Simulation summary

compound & symmetry & system & functional & remark & surface energy [J/m²] \\
\hline
Ti$_2$CrMn & #225 & (100)-oriented surface & r²SCAN & - & 1.86 \\
V$_8$WGe & #88 & (100)-oriented surface & r²SCAN & - & 2.63 \\
SrCoGe & #109 & (110)-oriented surface & r²SCAN & - & 0.82 \\
MnRu$_3$ & #221 & (111)-oriented surface & r²SCAN & - & 2.24 \\
Bi$_3$ZrIr$_4$O$_{14}$ & #166 & (10$\bar{1}$1)-oriented surface & r²SCAN & - & 1.17 \\
4H-BaMnO$_3$ & #194 & (10$\bar{1}$2)-oriented surface & r2SCAN+U & - & 1.16 \\
SbTeBr & #62 & (100)-oriented surface & r2SCAN+rVV10 & - & 0.22 \\
Na$_2$Mg$_3$Pb$_2$ & #132 & (100)-oriented surface & r²SCAN & - & 0.39 \\
CdAs$_2$ & #98 & (100)-oriented surface & r²SCAN & - & 0.54 \\
AlGeSiTe & #164 & (0001)-oriented surface & r2SCAN+rVV10 & - & 0.13 \\
AsTeCl & #160 & (11$\bar{2}$0)-oriented surface & r2SCAN+rVV10 & perhaps lowered by a distortion & 0.40 \\
Fe$_8$Al & #148 & (3$\bar{1}$$\bar{2}$1)-oriented surface & r²SCAN & - & 2.60 \\
V$_3$Mn$_3$Fe$_4$Si$_2$C$_2$ & #216 & (111)-oriented surface & r²SCAN & - & 2.17 \\
Cs$_2$ZnSiS$_4$ & #5 & (100)-oriented surface & r²SCAN & - & 0.24 \\
Be$_7$BO$_7$N & #156 & (11$\bar{2}$0)-oriented surface & r²SCAN & - & 1.65 \\
PaBN & #63 & (010)-oriented surface & r²SCAN & - & 1.34 \\